Simulation summary

According to optB88-vdW//rev-vdW-DF2, AlF₂I(ads) → AlFI(ads) + F(ads) on Al-terminated γ-TiAl(110) (remark: this method puts whole depositions too far uphill) has a ΔEr (each adsorbed species calculated separately) of 0.44 eV.
According to HSE06, an O atom (bonded to 1 B at 1.37 Å and 1 Si at 1.65 Å with an angle of 131°; bonded to the added B; 2.0 Å into the amorphous SiO2 from the interface) at a Si dangling bond (backed by three O) with B in place of the Si (charge 0; 3.3 Å into the amorphous SiO2 from the interface) in a stack of SiO2 on Si(001) (remark: one small model of the interface) has an IAO-derived net atomic charge q(O) in the ground state of -0.70 e.
According to RPBE on rescaled r2SCAN geometries, a free-standing 0.64 nm thick (001) film of TiSi2 [Fddd] (with a the shortest axis and c the longest, 3 atomic layers, with 5.1 Cl atoms/nm² adsorbed in an ordered layer on the top face, 300 K, current along [100]) (remark: not checked against measurements) has a ballistic conductance per width G/W at -0.2 eV relative to the Fermi level of 3.11 G₀/nm, a ballistic conductance per width G/W at -0.1 eV relative to the Fermi level of 3.74 G₀/nm, a ballistic conductance per width G/W at +0.1 eV relative to the Fermi level of 5.05 G₀/nm and a ballistic conductance per width G/W at +0.2 eV relative to the Fermi level of 5.41 G₀/nm.
According to ωB97M-V//PBE0-D3(BJ), the gas-phase reaction AlH(N(CH3)2)2 → AlH2(N(CH3)2) + CH3NCH2 (remark: this method missed its lab check) has a ΔHr(T = 298 K) of 168.8 kJ mol⁻¹.
According to r2SCAN+rVV10, the reaction HfCp2Me2 → HfC11H13* + CH3* (HfCp2Me2 = bis(cyclopentadienyl)dimethylhafnium) on bare Cu(111) slab (0.88 nm² supercell) (remark: not checked against measurements) has a ΔE_rxn (separated reactants → adsorbed products) of -0.92 eV.
According to r2SCAN+rVV10, the reaction Cl(g) → Cl(surface) on Ni(111) + 1.6 Cl/nm² (adsorbed on the bare surface) (0.62 nm² surface cell) (remark: this method missed its lab check) has an avg. reaction energy, zero to current coverage of -3.87 eV.
According to r2SCAN + T-matrix and Boltzmann transport, interstitial Cu in wurtzite ZnO [P63mc] (charge +1, no free-carrier scattering, 1e20 defects/cm³, averaged over directions) (remark: this method missed its lab check on dopants that give free carriers; the defect's scattering is probably a little low) has a lattice thermal conductivity κL at 200 K of 37.9 W/(m K), a lattice thermal conductivity κL at 400 K of 20.9 W/(m K) and a lattice thermal conductivity κL at 600 K of 14.2 W/(m K).
According to r2SCAN+rVV10//rev-vdW-DF2, SiH₄ adsorbed on Mo(110) already carrying 10.7 O adatoms per square nanometre (surface cell area 1.12 nm²) (remark: the same calculation in rev-vdW-DF2 missed its lab check on clean surfaces; an adsorbed state may be short-lived; it may split as it lands; the layer has a lower arrangement that the search missed; it binds differently on the clean surface) has a change in adsorption energy relative to the clean surface (positive = weaker binding) of 1.99 eV.